Relaxed structures from a DFT study of Cd on Zr's site in ZrO2 (P21/c)

They can include metastable forms and reference structures, such as a clean host or a free molecule. Learned potentials proposed many of the starting structures, and made any amorphous part.

A periodic cell (CdO96Zr47, charge -1, net moment 1 μB), relaxed in HSE06:
144
Lattice="-4.2917 -10.4497 -5.2508 4.2917 -10.4497 5.2508 -11.1685 5.2249 5.2802" pbc="T T T"
Zr -3.383 -10.234 -3.731
O -4.959 -9.115 -2.717
O -4.508 -11.783 -2.467
O -4.499 -6.581 -2.5
O -2.618 -14.765 -1.836
O -2.615 -9.55 -1.834
O -7.771 -9.542 -1.833
O -2.635 -4.379 -1.818
Zr -6.062 -10.671 -1.515
Zr -6.054 -5.444 -1.524
Zr -3.823 -13.279 -1.101
Zr -8.963 -8.058 -1.084
Zr -3.826 -8.069 -1.098
O -2.1 -17.387 -0.785
O -7.265 -12.158 -0.771
O -2.118 -12.16 -0.785
O -2.114 -6.951 -0.791
O -12.402 -6.946 -0.774
O -7.264 -6.924 -0.766
O -5.385 -14.395 -0.119
O -0.224 -14.381 -0.125
O -10.521 -9.18 -0.102
O -5.394 -9.183 -0.108
O -0.246 -9.165 -0.129
O -10.516 -3.957 -0.106
O -5.394 -3.961 -0.107
O -0.218 -3.976 -0.125
O -0.152 -19.537 -0.021
O -4.936 -11.719 0.146
O -4.928 -6.497 0.127
O -10.076 -6.495 0.151
O -3.052 -13.962 0.794
O -8.192 -8.742 0.799
O -3.074 -8.73 0.8
O -13.286 -3.544 0.809
O -8.192 -3.52 0.811
O -3.066 -3.518 0.823
Zr -1.316 -18.078 1.1
Zr -6.499 -12.845 1.118
Zr -1.346 -12.841 1.109
Zr -11.648 -7.617 1.122
Zr -6.49 -7.617 1.112
Zr -1.368 -7.591 1.099
Zr -11.634 -2.396 1.124
Zr -6.479 -2.398 1.11
Zr -1.335 -2.375 1.073
Zr -4.239 -15.454 1.537
Zr 0.921 -15.451 1.532
Zr -4.252 -10.233 1.537
Zr 0.809 -10.154 1.5
Zr -4.254 -4.998 1.529
Zr 0.911 -4.995 1.52
Zr -4.237 0.228 1.527
Zr -9.403 -10.219 1.557
Zr -9.396 -5.007 1.554
O -2.539 -16.57 1.847
O -2.55 -11.357 1.846
O -2.545 -6.111 1.843
O -2.536 -0.89 1.838
O -7.694 -11.346 1.866
O -7.703 -6.154 1.893
O -12.821 -6.128 1.873
O -7.676 -0.9 1.851
O -5.804 -14.33 2.516
O -0.655 -14.334 2.497
O -10.958 -9.093 2.534
O -5.808 -9.104 2.518
O -0.767 -9.09 2.477
O -10.949 -3.889 2.531
O -5.817 -3.887 2.52
O -0.656 -3.88 2.501
O -5.809 1.346 2.512
O -0.211 -11.781 2.74
O -5.352 -17.019 2.77
O -5.365 -11.795 2.769
O -10.501 -11.739 2.794
O -10.496 -6.567 2.788
O -5.357 -6.57 2.751
O -0.209 -6.561 2.751
O -10.496 -1.353 2.773
O -5.354 -1.346 2.766
O 1.539 -9.52 3.315
O -8.619 -14.785 3.44
O -3.474 -14.771 3.428
O -3.492 -9.573 3.436
O -8.605 -9.501 3.435
O -8.616 -4.316 3.435
O -3.489 -4.334 3.437
O -8.624 0.906 3.434
Zr -6.923 -15.899 3.745
Zr -6.922 -10.675 3.744
Zr -1.769 -10.675 3.737
Zr -12.082 -5.454 3.747
Zr -6.906 -5.432 3.75
Zr -1.765 -5.434 3.733
Zr -6.92 -0.213 3.746
Zr -12.077 -10.667 3.763
Zr -12.073 -0.234 3.756
Zr 0.477 -8.058 4.145
Zr -9.824 -13.289 4.183
Zr -4.672 -13.288 4.168
Zr 0.509 -13.276 4.164
Zr -9.843 -8.057 4.198
Zr -4.654 -8.053 4.151
Zr -9.816 -2.829 4.174
Zr -4.672 -2.835 4.172
Zr -9.859 2.424 4.18
O 2.196 -12.287 4.451
O -2.966 -12.167 4.478
O -8.115 -12.148 4.489
O -2.95 -6.95 4.456
O -8.112 -1.705 4.471
O -8.159 -6.874 4.576
O -6.235 -9.172 5.147
O -1.089 -9.179 5.133
O -6.239 -3.957 5.137
O -5.761 -6.501 5.347
O -10.938 -11.684 5.408
O -5.776 -11.713 5.394
O -0.636 -11.718 5.383
O -10.972 -6.482 5.399
O -0.646 -6.478 5.391
O -10.948 -1.272 5.402
O -5.786 -1.265 5.404
O -10.839 3.875 5.506
O 1.25 -8.738 6.032
O -9.039 -8.758 6.075
O -3.912 -8.729 6.055
O -9.079 -3.485 6.052
O -3.906 -3.512 6.056
O -9.035 1.688 6.059
Zr -7.251 -7.688 6.367
Zr -2.199 -7.609 6.367
Zr -7.35 -2.376 6.384
Zr -5.08 -10.242 6.811
O -8.554 -6.105 6.797
Zr -5.125 -5.007 6.807
O -8.545 -11.368 7.118
O -3.382 -6.113 7.094
O -8.551 -0.899 7.124
O -6.581 -3.779 7.733
O -6.674 -9.158 7.786
O -6.181 -6.637 7.922
Cd -7.793 -5.351 9.034

A periodic cell (CdO96Zr47, charge +2, net moment 2 μB), relaxed in HSE06:
144
Lattice="-4.2917 -10.4497 -5.2508 4.2917 -10.4497 5.2508 -11.1685 5.2249 5.2802" pbc="T T T"
Zr -3.389 -10.229 -3.73
O -4.932 -9.096 -2.742
O -4.499 -11.788 -2.486
O -4.479 -6.546 -2.526
O -2.613 -14.77 -1.855
O -2.619 -4.306 -1.855
O -2.609 -9.557 -1.834
O -7.717 -9.417 -1.837
Zr -6.057 -10.674 -1.523
Zr -5.985 -5.349 -1.539
Zr -3.816 -13.297 -1.09
Zr -9.068 -8.101 -1.08
Zr -3.788 -8.04 -1.126
O -2.095 -12.17 -0.779
O -12.45 -6.946 -0.771
O -2.096 -6.938 -0.791
O -2.151 -17.348 -0.73
O -7.264 -12.112 -0.747
O -7.496 -6.632 -0.468
O -0.231 -19.635 -0.119
O -5.366 -14.398 -0.107
O -0.263 -14.435 -0.125
O -10.545 -9.166 -0.106
O -5.383 -9.163 -0.121
O -0.237 -9.189 -0.127
O -10.557 -3.952 -0.119
O -0.241 -3.969 -0.112
O -5.356 -3.925 -0.124
O -4.955 -6.511 0.04
O -4.91 -11.713 0.138
O -10.159 -6.504 0.104
O -3.02 -14.012 0.794
O -8.182 -8.733 0.798
O -3.069 -8.733 0.793
O -13.356 -3.514 0.815
O -3.029 -3.515 0.782
O -7.603 -6.09 0.867
O -8.252 -3.471 0.915
Zr -1.347 -18.07 1.117
Zr -1.342 -12.85 1.101
Zr -6.48 -12.849 1.122
Zr -6.343 -7.78 1.122
Zr -11.697 -7.628 1.113
Zr -1.363 -7.623 1.124
Zr -11.676 -2.36 1.126
Zr -6.464 -2.363 1.134
Zr -1.34 -2.387 1.118
Zr -9.547 -4.987 1.391
Zr 0.919 -15.452 1.503
Zr -9.384 -10.23 1.549
Zr 0.913 -10.232 1.508
Zr -4.248 -5.001 1.521
Zr 0.894 -5.013 1.541
Zr -4.242 0.241 1.545
Zr -4.248 -15.466 1.564
Zr -4.198 -10.269 1.55
O -2.539 -6.123 1.834
O -7.699 -11.356 1.885
O -2.526 -11.375 1.858
O -12.832 -6.122 1.867
O -7.682 -0.886 1.855
O -2.553 -0.904 1.88
O -2.608 -16.696 2.019
O -5.788 -14.351 2.526
O -0.666 -14.345 2.505
O -5.792 -9.187 2.533
O -10.981 -9.109 2.525
O -0.663 -9.116 2.505
O -10.971 -3.866 2.523
O -0.659 -3.879 2.517
O -5.715 -3.788 2.462
O -5.823 1.337 2.532
O -5.352 -6.667 2.633
O -0.193 -11.796 2.741
O -10.457 -6.535 2.744
O -5.368 -17.038 2.774
O -10.512 -11.786 2.77
O -5.35 -11.816 2.779
O -0.216 -6.571 2.753
O -10.534 -1.318 2.774
O -5.346 -1.294 2.78
O -8.609 -4.383 3.24
O -8.636 -14.76 3.425
O -3.447 -14.73 3.441
O -3.464 -9.561 3.433
O -8.604 -9.475 3.433
O 1.695 -9.518 3.355
O -3.474 -4.334 3.417
O -8.65 0.887 3.443
Zr -6.964 -15.91 3.704
Zr -12.108 -10.711 3.738
Zr -1.755 -10.668 3.748
Zr -1.774 -5.44 3.742
Zr -6.942 -0.234 3.74
Zr -6.919 -10.686 3.76
Zr -12.086 -5.444 3.751
Cd -6.729 -5.351 3.795
Zr -12.097 -0.199 3.76
Zr -9.846 -13.28 4.178
Zr -4.661 -13.258 4.168
Zr 0.505 -13.254 4.16
Zr -9.95 -8.114 4.156
Zr -4.677 -8.053 4.177
Zr 0.471 -8.065 4.155
Zr -9.899 -2.758 4.196
Zr -4.645 -2.821 4.171
Zr -9.852 2.387 4.184
O -8.097 -7.062 4.324
O -8.124 -1.773 4.433
O -2.961 -12.168 4.489
O -8.147 -12.136 4.502
O 2.188 -12.133 4.468
O -2.972 -6.94 4.471
O -6.256 -9.181 5.149
O -1.083 -9.171 5.145
O -6.143 -3.843 5.255
O -10.958 -11.732 5.394
O -5.797 -11.721 5.397
O -0.623 -11.698 5.388
O -10.92 -6.515 5.372
O -0.639 -6.491 5.395
O -10.934 -1.299 5.395
O -5.811 -1.224 5.397
O -10.946 3.95 5.423
O -5.734 -6.581 5.499
O -3.896 -8.759 6.049
O 1.271 -8.778 6.005
O -9.078 -8.73 6.03
O -9.034 -3.58 5.952
O -3.83 -3.542 6.048
O -9.075 1.695 6.065
Zr -7.313 -7.647 6.419
Zr -2.204 -7.617 6.356
Zr -7.332 -2.419 6.356
Zr -5.092 -10.228 6.796
Zr -5.108 -4.994 6.792
O -8.538 -6.135 7.037
O -8.561 -11.337 7.117
O -3.398 -6.132 7.105
O -8.584 -0.947 7.115
O -6.678 -9.102 7.785
O -6.687 -3.88 7.798
O -6.243 -6.565 8.06
Zr -7.779 -5.428 9

A periodic cell (CdO96Zr47, charge +1, net moment 1 μB), relaxed in HSE06:
144
Lattice="-4.2917 -10.4497 -5.2508 4.2917 -10.4497 5.2508 -11.1685 5.2249 5.2802" pbc="T T T"
Zr -3.393 -10.229 -3.73
O -4.941 -9.097 -2.74
O -4.506 -11.792 -2.489
O -4.476 -6.549 -2.525
O -2.615 -14.773 -1.851
O -2.621 -9.566 -1.832
O -7.723 -9.416 -1.825
O -2.609 -4.321 -1.846
Zr -6.061 -10.673 -1.522
Zr -5.979 -5.352 -1.545
Zr -3.812 -13.298 -1.098
Zr -9.072 -8.088 -1.067
Zr -3.785 -8.046 -1.121
O -2.097 -12.172 -0.779
O -7.262 -12.117 -0.753
O -12.44 -6.941 -0.766
O -2.099 -6.942 -0.799
O -2.147 -17.355 -0.734
O -7.493 -6.62 -0.464
O -0.241 -19.636 -0.122
O -5.364 -14.398 -0.113
O -0.263 -14.436 -0.123
O -10.543 -9.163 -0.103
O -5.386 -9.162 -0.114
O -0.222 -9.2 -0.138
O -0.237 -3.961 -0.123
O -10.546 -3.94 -0.117
O -5.352 -3.929 -0.129
O -4.951 -6.514 0.044
O -4.909 -11.71 0.133
O -10.147 -6.489 0.134
O -3.018 -14.012 0.788
O -8.184 -8.721 0.812
O -3.06 -8.734 0.786
O -13.371 -3.507 0.813
O -8.234 -3.455 0.82
O -3.031 -3.514 0.786
O -7.584 -6.078 0.872
Zr -1.344 -18.072 1.115
Zr -6.476 -12.845 1.118
Zr -1.337 -12.849 1.099
Zr -6.344 -7.769 1.132
Zr -11.686 -7.615 1.124
Zr -1.338 -7.616 1.107
Zr -11.666 -2.37 1.115
Zr -6.473 -2.365 1.115
Zr -1.34 -2.39 1.114
Zr 0.936 -15.455 1.509
Zr 0.92 -10.232 1.502
Zr -4.256 -5.004 1.53
Zr 0.897 -5.02 1.524
Zr -9.494 -4.941 1.468
Zr -4.247 0.241 1.548
Zr -4.245 -15.464 1.558
Zr -4.194 -10.261 1.551
Zr -9.383 -10.23 1.55
O -2.521 -11.367 1.848
O -2.54 -6.13 1.836
O -7.692 -11.351 1.877
O -12.863 -6.131 1.865
O -7.68 -0.889 1.855
O -2.553 -0.898 1.876
O -2.605 -16.7 2.014
O -5.783 -14.35 2.521
O -0.656 -14.348 2.504
O -5.79 -9.174 2.538
O -10.981 -9.132 2.525
O -0.655 -9.113 2.497
O -11.037 -3.882 2.48
O -0.658 -3.883 2.507
O -5.718 -3.782 2.457
O -5.823 1.347 2.533
O -5.377 -6.64 2.646
O -0.191 -11.8 2.74
O -10.52 -6.589 2.74
O -5.364 -17.03 2.786
O -10.509 -11.794 2.77
O -5.349 -11.806 2.767
O -0.213 -6.572 2.758
O -10.509 -1.355 2.77
O -5.343 -1.288 2.782
O -8.759 -4.435 3.318
O -8.634 -14.764 3.43
O -3.427 -14.724 3.409
O -8.614 -9.498 3.445
O -3.461 -9.544 3.427
O 1.687 -9.539 3.374
O -3.47 -4.33 3.415
O -8.644 0.888 3.441
Zr -6.949 -15.9 3.731
Zr -12.105 -10.707 3.738
Zr -1.751 -10.66 3.741
Zr -12.082 -5.45 3.743
Zr -1.773 -5.444 3.736
Zr -6.939 -0.239 3.746
Zr -6.913 -10.689 3.757
Cd -6.854 -5.296 3.773
Zr -12.062 -0.229 3.763
Zr -9.956 -8.112 4.149
Zr -9.811 -2.88 4.143
Zr -9.844 -13.285 4.177
Zr -4.648 -13.27 4.162
Zr 0.514 -13.265 4.157
Zr 0.473 -8.069 4.154
Zr -4.691 -8.031 4.176
Zr -4.653 -2.825 4.169
Zr -9.841 2.385 4.184
O -8.066 -7.139 4.271
O -8.143 -12.144 4.488
O -2.951 -12.147 4.467
O 2.193 -12.143 4.463
O -2.979 -6.929 4.477
O -8.102 -1.765 4.451
O -6.254 -9.179 5.148
O -1.084 -9.169 5.143
O -6.145 -3.843 5.253
O -10.955 -11.731 5.396
O -5.794 -11.711 5.385
O -0.619 -11.696 5.387
O -10.921 -6.522 5.376
O -0.641 -6.494 5.397
O -10.945 -1.284 5.401
O -5.792 -1.221 5.4
O -10.948 3.952 5.418
O -5.748 -6.565 5.488
O -3.901 -8.752 6.049
O 1.266 -8.773 6.013
O -9.078 -8.723 6.038
O -9.042 -3.543 6.015
O -3.829 -3.542 6.047
O -9.073 1.695 6.064
Zr -7.31 -7.649 6.407
Zr -2.21 -7.611 6.362
Zr -7.331 -2.411 6.363
Zr -5.093 -10.235 6.794
Zr -5.106 -4.998 6.788
O -8.529 -6.13 7.03
O -8.545 -11.338 7.114
O -3.393 -6.129 7.113
O -8.573 -0.931 7.119
O -6.671 -9.112 7.778
O -6.683 -3.888 7.8
O -6.238 -6.573 8.055
Zr -7.776 -5.433 8.996

A periodic cell (CdO96Zr47), relaxed in HSE06:
144
Lattice="-4.2917 -10.4497 -5.2508 4.2917 -10.4497 5.2508 -11.1685 5.2249 5.2802" pbc="T T T"
Zr -3.393 -10.23 -3.725
O -4.942 -9.097 -2.737
O -4.511 -11.793 -2.49
O -4.482 -6.552 -2.526
O -2.605 -14.758 -1.855
O -2.623 -9.569 -1.829
O -7.727 -9.419 -1.815
O -2.625 -4.327 -1.83
Zr -6.066 -10.675 -1.518
Zr -5.982 -5.352 -1.543
Zr -3.81 -13.297 -1.098
Zr -9.076 -8.087 -1.061
Zr -3.783 -8.048 -1.12
O -2.108 -12.163 -0.776
O -7.264 -12.131 -0.767
O -12.441 -6.94 -0.769
O -2.098 -6.941 -0.805
O -2.141 -17.328 -0.728
O -7.497 -6.617 -0.459
O -0.246 -19.628 -0.114
O -5.364 -14.4 -0.118
O -0.234 -14.413 -0.119
O -10.544 -9.168 -0.11
O -5.389 -9.163 -0.111
O -0.225 -9.183 -0.144
O -10.548 -3.946 -0.12
O -5.357 -3.93 -0.123
O -0.242 -3.946 -0.128
O -4.955 -6.513 0.044
O -4.912 -11.711 0.129
O -10.149 -6.495 0.135
O -3.014 -14.017 0.781
O -8.191 -8.711 0.829
O -3.061 -8.73 0.785
O -13.379 -3.511 0.815
O -8.229 -3.459 0.793
O -3.04 -3.511 0.8
O -7.586 -6.075 0.877
Zr -1.342 -18.068 1.11
Zr -1.32 -12.852 1.085
Zr -6.478 -12.849 1.111
Zr -6.347 -7.768 1.138
Zr -11.678 -7.62 1.136
Zr -1.339 -7.608 1.103
Zr -11.675 -2.369 1.114
Zr -6.485 -2.366 1.121
Zr -1.344 -2.39 1.116
Zr 0.921 -15.452 1.505
Zr 0.919 -10.223 1.509
Zr -4.273 -5.004 1.541
Zr 0.907 -5.011 1.522
Zr -9.505 -4.927 1.471
Zr -4.25 0.243 1.548
Zr -4.243 -15.462 1.557
Zr -4.193 -10.264 1.554
Zr -9.386 -10.236 1.563
O -2.519 -11.368 1.845
O -2.546 -6.127 1.834
O -7.679 -11.359 1.854
O -12.865 -6.142 1.873
O -7.693 -0.897 1.862
O -2.554 -0.889 1.876
O -2.607 -16.7 2.019
O -5.783 -14.351 2.517
O -0.665 -14.349 2.508
O -5.795 -9.176 2.538
O -10.964 -9.111 2.513
O -0.655 -9.107 2.493
O -11.062 -3.878 2.474
O -0.655 -3.883 2.506
O -5.732 -3.786 2.466
O -5.82 1.347 2.529
O -5.382 -6.64 2.645
O -0.194 -11.802 2.749
O -10.499 -6.556 2.742
O -5.359 -17.032 2.79
O -10.515 -11.799 2.769
O -5.343 -11.808 2.76
O -0.213 -6.567 2.758
O -10.516 -1.347 2.768
O -5.349 -1.288 2.785
O -8.751 -4.338 3.271
O -8.635 -14.771 3.431
O -3.426 -14.721 3.403
O -3.459 -9.543 3.42
O 1.686 -9.515 3.387
O -3.477 -4.336 3.419
O -8.642 0.903 3.43
O -8.651 -9.612 3.453
Zr -6.951 -15.906 3.733
Zr -12.074 -10.665 3.745
Zr -1.753 -10.659 3.738
Zr -12.072 -5.455 3.749
Zr -1.777 -5.446 3.734
Zr -6.946 -0.238 3.745
Zr -6.922 -10.695 3.754
Cd -6.923 -5.343 3.809
Zr -12.066 -0.21 3.753
Zr -9.82 -2.864 4.138
Zr -9.848 -13.29 4.174
Zr -4.652 -13.267 4.158
Zr 0.508 -13.265 4.166
Zr -9.795 -8.05 4.175
Zr 0.482 -8.053 4.157
Zr -4.702 -8.031 4.18
Zr -4.672 -2.836 4.171
Zr -9.849 2.393 4.165
O -8.099 -7.073 4.439
O -8.132 -12.18 4.478
O -2.953 -12.141 4.467
O 2.179 -12.137 4.485
O -2.967 -6.939 4.469
O -8.119 -1.735 4.473
O -6.232 -9.203 5.144
O -1.075 -9.167 5.14
O -6.159 -3.855 5.255
O -10.949 -11.726 5.394
O -5.798 -11.724 5.388
O -0.626 -11.695 5.395
O -10.94 -6.497 5.391
O -0.639 -6.49 5.399
O -10.954 -1.264 5.403
O -5.796 -1.233 5.4
O -10.951 3.957 5.418
O -5.684 -6.574 5.492
O -3.884 -8.764 6.043
O 1.264 -8.762 6.022
O -9.042 -3.544 6.012
O -3.834 -3.544 6.045
O -9.076 -8.737 6.084
O -9.072 1.697 6.053
Zr -7.35 -7.6 6.338
Zr -2.209 -7.614 6.358
Zr -7.337 -2.407 6.369
Zr -5.111 -10.222 6.788
Zr -5.107 -5.005 6.789
O -8.553 -11.336 7.108
O -8.555 -6.122 7.107
O -3.382 -6.127 7.111
O -8.571 -0.922 7.128
O -6.676 -9.105 7.768
O -6.685 -3.885 7.805
O -6.235 -6.554 8.049
Zr -7.782 -5.437 9.001

A periodic cell (CdO96Zr47, charge -1, net moment 1 μB), relaxed in HSE06:
144
Lattice="-4.2917 -10.4497 -5.2508 4.2917 -10.4497 5.2508 -11.1685 5.2249 5.2802" pbc="T T T"
Zr -3.392 -10.232 -3.727
O -4.949 -9.104 -2.747
O -4.506 -11.795 -2.495
O -4.498 -6.569 -2.514
O -2.615 -14.771 -1.837
O -2.633 -9.573 -1.829
O -7.746 -9.5 -1.83
O -2.629 -4.333 -1.828
Zr -6.063 -10.675 -1.521
Zr -6.047 -5.431 -1.515
Zr -3.812 -13.287 -1.097
Zr -8.984 -8.057 -1.067
Zr -3.794 -8.053 -1.114
O -2.113 -17.373 -0.779
O -2.106 -12.167 -0.787
O -7.256 -12.148 -0.776
O -2.091 -6.95 -0.809
O -12.427 -6.935 -0.77
O -7.3 -6.874 -0.689
O -0.243 -19.633 -0.122
O -5.365 -14.406 -0.12
O -0.242 -14.411 -0.121
O -10.533 -9.156 -0.11
O -5.376 -9.172 -0.118
O -0.23 -9.179 -0.132
O -5.38 -3.957 -0.128
O -10.555 -3.94 -0.114
O -0.234 -3.945 -0.133
O -4.916 -11.713 0.129
O -10.113 -6.481 0.134
O -4.902 -6.501 0.082
O -3.041 -13.969 0.797
O -8.18 -8.758 0.81
O -3.052 -8.729 0.79
O -13.383 -3.505 0.815
O -8.22 -3.485 0.787
O -3.046 -3.512 0.791
Zr -1.339 -18.067 1.098
Zr -6.483 -12.846 1.111
Zr -1.328 -12.848 1.096
Zr -6.392 -7.688 1.103
Zr -11.655 -7.616 1.124
Zr -1.339 -7.608 1.102
Zr -11.678 -2.366 1.114
Zr -6.49 -2.376 1.119
Zr -1.348 -2.395 1.104
Zr -4.245 -15.457 1.54
Zr 0.897 -15.448 1.515
Zr -9.388 -10.226 1.548
Zr -4.22 -10.241 1.546
Zr 0.914 -10.222 1.513
O -7.695 -6.105 1.532
Zr -4.265 -5.007 1.543
Zr 0.912 -5.004 1.523
Zr -9.5 -4.929 1.515
Zr -4.252 0.231 1.543
O -2.525 -11.35 1.837
O -2.523 -6.113 1.829
O -2.552 -16.604 1.879
O -7.686 -11.367 1.854
O -12.86 -6.132 1.862
O -7.692 -0.898 1.859
O -2.544 -0.896 1.852
O -5.797 -14.338 2.517
O -0.666 -14.336 2.506
O -5.814 -9.158 2.521
O -10.965 -9.109 2.512
O -0.658 -9.104 2.498
O -11.076 -3.865 2.492
O -0.653 -3.88 2.502
O -5.722 -3.779 2.469
O -5.807 1.357 2.52
O -5.321 -6.637 2.657
O -5.345 -17.017 2.774
O -10.517 -11.805 2.767
O -5.345 -11.802 2.759
O -0.203 -11.795 2.752
O -10.52 -6.556 2.756
O -0.201 -6.569 2.756
O -10.518 -1.336 2.766
O -5.35 -1.289 2.78
O -8.77 -4.295 3.33
O -8.633 -14.775 3.432
O -3.465 -14.766 3.42
O -8.653 -9.604 3.448
O -3.473 -9.544 3.42
O 1.671 -9.542 3.404
O -3.468 -4.335 3.425
O -8.635 0.909 3.43
Zr -6.931 -15.903 3.733
Zr -12.071 -10.668 3.742
Zr -6.922 -10.683 3.742
Zr -1.769 -10.662 3.732
Zr -1.772 -5.449 3.731
Zr -12.074 -0.209 3.749
Zr -6.926 -0.217 3.749
Zr -12.078 -5.45 3.752
Cd -6.933 -5.351 3.769
Zr -9.843 -13.294 4.168
Zr -4.665 -13.278 4.16
Zr 0.479 -13.284 4.158
Zr -9.8 -8.051 4.18
Zr 0.479 -8.057 4.153
Zr -4.708 -8.026 4.166
Zr -9.832 -2.833 4.16
Zr -4.673 -2.839 4.169
Zr -9.84 2.396 4.165
O -8.131 -12.175 4.475
O -2.961 -12.154 4.458
O 2.177 -12.158 4.466
O -8.114 -7.062 4.466
O -2.959 -6.946 4.463
O -8.117 -1.712 4.481
O -6.235 -9.2 5.141
O -1.079 -9.18 5.135
O -6.17 -3.862 5.245
O -10.946 -11.722 5.394
O -5.797 -11.721 5.388
O -0.635 -11.714 5.39
O -10.945 -6.493 5.399
O -0.634 -6.495 5.388
O -10.956 -1.253 5.406
O -5.787 -1.234 5.394
O -10.953 3.956 5.412
O -5.688 -6.575 5.492
O -3.884 -8.762 6.045
O 1.251 -8.742 6.036
O -9.059 -3.513 6.048
O -3.844 -3.544 6.046
O -9.084 -8.743 6.089
O -9.07 1.713 6.06
Zr -7.352 -7.6 6.339
Zr -2.205 -7.617 6.359
Zr -7.334 -2.403 6.366
Zr -5.107 -10.219 6.786
Zr -5.109 -5.009 6.786
O -8.563 -11.336 7.109
O -8.553 -6.115 7.104
O -3.378 -6.128 7.11
O -8.556 -0.895 7.113
O -6.673 -9.105 7.767
O -6.685 -3.889 7.8
O -6.234 -6.557 8.05
Zr -7.788 -5.446 9.002

A periodic cell (CdO96Zr47, charge -2), relaxed in HSE06:
144
Lattice="-4.2917 -10.4497 -5.2508 4.2917 -10.4497 5.2508 -11.1685 5.2249 5.2802" pbc="T T T"
Zr -3.383 -10.235 -3.731
O -4.959 -9.117 -2.713
O -4.508 -11.784 -2.464
O -4.497 -6.585 -2.505
O -2.618 -14.763 -1.838
O -7.782 -9.556 -1.815
O -2.612 -9.553 -1.832
O -2.642 -4.379 -1.821
Zr -6.063 -10.672 -1.51
Zr -6.052 -5.443 -1.527
Zr -3.822 -13.28 -1.1
Zr -8.967 -8.056 -1.085
Zr -3.817 -8.069 -1.097
O -2.1 -17.378 -0.78
O -7.262 -12.169 -0.783
O -2.119 -12.154 -0.786
O -2.102 -6.959 -0.796
O -12.389 -6.948 -0.78
O -7.249 -6.947 -0.789
O -5.385 -14.393 -0.121
O -0.238 -14.393 -0.131
O -10.525 -9.182 -0.108
O -5.393 -9.181 -0.105
O -0.217 -9.182 -0.129
O -10.513 -3.958 -0.107
O -5.396 -3.961 -0.11
O -0.221 -3.978 -0.122
O -0.154 -19.537 -0.02
O -4.938 -11.716 0.147
O -10.069 -6.494 0.145
O -4.922 -6.498 0.121
O -3.054 -13.955 0.797
O -8.205 -8.722 0.816
O -3.069 -8.735 0.797
O -13.288 -3.544 0.813
O -8.205 -3.49 0.821
O -3.071 -3.529 0.837
Zr -1.316 -18.08 1.097
Zr -6.503 -12.846 1.113
Zr -1.335 -12.839 1.102
Zr -11.65 -7.615 1.116
Zr -6.49 -7.614 1.107
Zr -1.345 -7.619 1.105
Zr -11.636 -2.392 1.125
Zr -6.486 -2.383 1.11
Zr -1.341 -2.378 1.083
Zr -4.239 -15.45 1.537
Zr 0.913 -15.448 1.521
Zr -4.252 -10.231 1.542
Zr 0.93 -10.223 1.527
Zr -9.395 -5.001 1.544
Zr -4.255 -5.007 1.531
Zr 0.913 -4.993 1.516
Zr -4.24 0.232 1.53
Zr -9.403 -10.227 1.552
O -2.532 -16.557 1.84
O -2.552 -11.356 1.842
O -7.685 -11.34 1.846
O -7.671 -6.098 1.823
O -2.54 -6.126 1.84
O -7.684 -0.878 1.838
O -2.538 -0.885 1.845
O -12.819 -6.125 1.871
O -5.799 -14.324 2.515
O -0.661 -14.342 2.492
O -10.957 -9.086 2.525
O -5.818 -9.105 2.516
O -0.761 -9.102 2.483
O -10.951 -3.878 2.529
O -5.812 -3.879 2.514
O -0.656 -3.885 2.505
O -5.811 1.352 2.513
O -0.217 -11.799 2.744
O -5.355 -6.576 2.746
O -0.206 -6.561 2.749
O -5.342 -17.018 2.77
O -5.364 -11.792 2.772
O -10.502 -11.739 2.789
O -10.491 -6.557 2.772
O -10.502 -1.341 2.776
O -5.363 -1.341 2.763
O -8.608 -14.781 3.445
O -3.479 -14.778 3.439
O -8.635 -9.563 3.437
O -3.5 -9.569 3.438
O 1.526 -9.499 3.368
O -8.632 -4.339 3.444
O -3.493 -4.344 3.44
O -8.64 0.911 3.431
Zr -6.918 -15.895 3.742
Zr -1.758 -10.66 3.722
Zr -6.917 -5.452 3.738
Zr -1.771 -5.441 3.73
Zr -6.934 -0.209 3.735
Zr -12.076 -10.667 3.762
Zr -6.923 -10.67 3.75
Zr -12.069 -5.452 3.755
Zr -12.075 -0.225 3.755
Zr 0.466 -8.055 4.145
Zr -9.824 -13.293 4.181
Zr -4.669 -13.276 4.169
Zr 0.506 -13.278 4.172
Zr -9.823 -8.055 4.174
Zr -4.681 -8.057 4.164
Zr -9.822 -2.833 4.179
Zr -4.681 -2.84 4.169
Zr -9.866 2.437 4.165
O -8.084 -6.988 4.416
O 2.18 -12.295 4.496
O -8.108 -12.162 4.483
O -2.959 -12.166 4.469
O -2.96 -6.953 4.456
O -8.112 -1.706 4.462
O -6.232 -9.188 5.146
O -1.097 -9.174 5.14
O -6.244 -3.956 5.13
O -5.78 -6.483 5.35
O -10.931 -11.689 5.404
O -5.778 -11.717 5.397
O -0.635 -11.709 5.384
O -10.96 -6.505 5.384
O -0.656 -6.466 5.392
O -10.94 -1.277 5.404
O -5.784 -1.266 5.396
O -10.841 3.873 5.512
O -9.064 -8.752 6.057
O -3.916 -8.716 6.061
O 1.237 -8.719 6.06
O -9.054 -3.483 6.058
O -3.907 -3.506 6.052
O -9.036 1.692 6.06
Zr -7.351 -7.587 6.381
Zr -2.202 -7.604 6.363
Zr -7.34 -2.378 6.38
Zr -5.114 -10.211 6.804
Zr -5.127 -5.014 6.811
O -8.585 -6.142 6.944
O -8.546 -11.358 7.109
O -3.359 -6.091 7.083
O -8.547 -0.893 7.117
O -6.567 -3.771 7.732
O -6.704 -9.123 7.782
O -6.093 -6.626 7.927
Cd -7.796 -5.379 9.022
